Simulation summary

At the DFT-r2SCAN level, an O atom (neighbours Ga at 1.90 Å (which has 4 O), Ga at 1.91 Å (4 O), Ga at 1.93 Å (4 O); 2.78 Å from the defect) at an O vacancy (charge 0; the missing O was bonded to 2 Ga and 1 Zn; nearest metals Ga at 1.7 Å, Zn at 1.7 Å, Ga at 2.4 Å, Ga at 3.2 Å and Ga at 3.5 Å) in amorphous gallium zinc oxide with an atomic Ga:Zn ratio of 2:1 (remark: such values missed their lab check; a learned potential made the glass) shows a quadrupole coupling C_Q of ¹⁷O of 6.20 MHz and a field-gradient asymmetry η of 0.16. According to DFT-r2SCAN, an O atom (bonded to 3 Ga; 2.74 Å from the defect) at an O vacancy with two H 2.7 and 4.2 Å away (charge +2; as one H on metal and a hydroxyl; the missing O was bonded to 3 Ga; the metals nearest to the vacant site are Ga at 2.0 Å, Ga at 2.1 Å, Ga at 2.4 Å, Ga at 2.8 Å and Ga at 3.4 Å) in amorphous gallium zinc oxide with an atomic Ga:Zn ratio of 5:1 (remark: such values missed their lab check; a learned potential made the glass) has a quadrupole coupling C_Q of ¹⁷O of 5.49 MHz and a field-gradient asymmetry η of 0.44.